Calculations on a neutral S-on-Hg antisite (next to 2 Cl) in K2Hg2SO3Cl4 (P2_1/m) (24-atom cell) with PBEsol+SOC (remark: doubtful: the moment doesn't fit the electron count, so bands are partly filled on this k-mesh) yield a net spin magnetic moment per cell of 1.497 Bohr magnetons, a maximum atom-resolved spin moment of 0.605 Bohr magnetons and a magnitude of the largest atomic orbital magnetic moment of 0.005 Bohr magnetons.